Simulation summary

Compound  Symmetry  Case  Functional  Remark  Result  observed
alpha-Zn3P2  P42/nmc  -3% biaxial strain in the (001) plane, other dimensions held  HSE06  -  calculated bandgap energy 1.09 eV  unstrained Zn3P2 (tetragonal, P42/nmc): band gap 1.5 eV (direct)
Mn2InGa  P4/mmm  -  TM  -  net spin moment 1.35 Bohr magnetons per atom  -
trigonal BaLuP2O8  P-3m1  -1% biaxial strain parallel to (0001)  PET-OMAD-S (machine-learned potential)  -  E(ε) − E(0) 1.221 meV/atom; mean in-plane normal stress in the tension-positive convention -1.282 GPa  -
orthorhombic SnCl3Br  Pmn21  pressure: 2 GPa  PBEsol+D3(BJ)  -  calculated smallest direct gap 2.766 eV  -
tetragonal Mn2Ag3  I4/mmm  -  BEEF-vdW  not the ground state  DOS within ~0.2 eV of EF 0.544 states/eV per atom; spin polarization P close to the Fermi level -43.95 %; maximum site-projected spin moment 3.969 μ_B  -
tetragonal Hf2GeSiO8  I-4  -  SevenNet-0 (machine-learned potential)  -  volume per atom 10.2 A^3/atom  -
tetragonal CsRb2TcO4  I-42m  -  r2SCAN  doubtful: the cells may be in different spin or electronic states, so their differences needn't come from the stated change  calculated smallest direct gap 1.290 eV  -
monoclinic Rh4NiPtAl6  C2/m  -  r2SCAN  -  calculated bandgap energy 0.00 eV  -
monoclinic BaSrAg2Au2Sn2Se8  P2  -2% biaxial strain parallel to (001)  HSE06  -  lattice parameter along the a axis 6.873 Å; b-axis lattice constant 8.089 Å; c-axis lattice parameter 8.297 Å; mass density 6.142 g/cc; mean nearest-neighbour distance 2.583 Å; shortest Se–neighbor distance in the first coordination shell 2.435 Å  -
trigonal Ac2SeTeF2  P-3m1  -  M06-SX  -  volume per atom 25.1 A^3/atom  -
cubic ZrOsCoGa  F-43m  using the ZrFeCoGa cell parameters  r2SCAN  -  net spin moment 0.00 Bohr magnetons per atom  -
monoclinic Co3Pt3Cu  Cm  -  HSEsol  doubtful: the run may have ended in a false, metastable or unconverged electronic or spin state  net spin moment 1.00 Bohr magnetons per atom  -